We ran rev-vdW-DF2 on the band of the Si-H stretch of SiH bonded to three Si (one mode per cell) at the reacting site before the step O-H* + HfCl4 → O-HfCl3* + HCl on Si(100)-(2×1), with one OH and one H on each dimer, and every OH on the same side of the row (1.2 nm² cell) (remark: not checked against measurements) and found that its surface-normal component of the infrared intensity per cell is 18 km/mol. When the band of the bend of OH bonded to Si (2 modes per cell) at the reacting site after the step O-H* + Si(nPr)(OMe)3 → O-Si(nPr)(OMe)2* + MeOH on a-SiO2 (4.1 OH/nm²) (cell area 1.5 nm²) is calculated with DFT-PBEsol (remark: not checked against measurements; one small patch, and a learned potential made the glass; the product may have lower forms; rough, from few k-points), the infrared band strength per cell, summed over the two in-plane axes is 300 km/mol.